{"compound": "adsorbate-free Ir (111) facet", "system": "surface Ir atom (bonded to 9 Ir, and to N of the adsorbate; 0.1 Å above the adsorbate-free surface's top heavy atom; one of 3 alike) beside the adsorbed product of the step Ta(NMe2)5 → Ta(NMe2)4* + NMe2*, θ = 0.98 nm⁻²", "method": "r2SCAN+rVV10", "remark": "the product may have lower forms", "shortest Ir–Ir bond length [angstrom]": 2.72, "upper end of the Ir–Ir bond-length range [angstrom]": 2.78, "iridium–nitrogen bond distance to the adsorbate [angstrom]": 2.13}